compound  space group  system  method  result
AtBaBiSr  R3m  -  r2SCAN+D4+SOC  electron effective mass 0.16 m0
LaPt2Zn2  P4/mmm  neutral lanthanum vacancy defect (Vac_La), 30-atom host supercell  DFT-PBEsol  electronic density of states near the Fermi level (within about 0.4 eV) 0.450 states/eV per atom